TiB2 (P6/mmm), Cr migration by the vacancy mechanism, on Ti's site, paired with a vacancy of Ti by PBEsol on r2SCAN geometries → magnetic moment of Cr in the lowest-energy state 0 μ_B